Computed values

Calculations on rhombohedral K₃Ag₃BiP (space group R3m, rhombohedral) with LDA (remark: doubtful: it includes the strain energy of another functional's geometry) yield an energy of mixing from K3Ag3Bi2 and K3Ag3P2 in the R-3m structure of 15.74 meV/atom.